* ferroelectric lithium metatantalate (R3c, no. 161), neutral O interstitial (O<sub>i</sub>), 40-atom cell, from the pure elements: PBE (remark: doubtful: it includes the strain energy of another functional's geometry) formation energy 2.00 eV
* ordered In<sub>0.25</sub>Ga<sub>0.75</sub>Te<sub>0.5</sub>Se<sub>0.5</sub> (P3m1, no. 156), As incorporated on the Se sublattice (As<sub>Se</sub>) (next to 3 Ga), 1 in 8: r²SCAN+D3(BJ) (remark: doubtful) net spin moment of the cell 0.223 μB, largest spin moment on one atom 0.033 μB
* CsPbBr3 (I4/mcm), (100) surface, 4.2 Å film: PBE mean distance to the nearest neighbour 3.080 Å, distance between the film's outermost nuclei 2.652 Å, shortest distance between two atoms 2.895 Å
* InAl<sub>2</sub>Ga<sub>3</sub>N<sub>6</sub> (Pm, no. 6): PET-MAD-S 1.6 (machine-learned potential) bulk modulus 188 GPa
* trimagnesium diphosphide (P-3m1, no. 164), (11-20) face, 12.4 Å film: LDA (remark: doubtful: it includes the strain energy of another functional's geometry) surface energy 1.02 J/m²
* Mn<sub>3</sub>Ir (P6<sub>3</sub>/mmc, no. 194): PBE lattice constant a 5.167 Å, lattice constant c 4.041 Å, density 12.69 g/cm³, mean distance to the nearest neighbour 2.461 Å, shortest distance between two atoms 2.426 Å [experiment: Mn3Ir (L12 (AuCu3 type), Pm-3m): density = 11070 kg/m³, or 11.07 g/cm³]
* TiMo<sub>2</sub>Co<sub>2</sub>Si<sub>3</sub> (Cmcm, no. 63): PBE (remark: doubtful: the cell and its end members may not have kept one structure) energy of mixing from Ti3Co2Si3 and Mo3Co2Si3 in the Cmcm structure -59.43 meV/atom
* CoNiGe<sub>2</sub> (Pmn2<sub>1</sub>, no. 31): r2SCAN density of states within about 0.4 eV of the Fermi level 0.396 states/eV per atom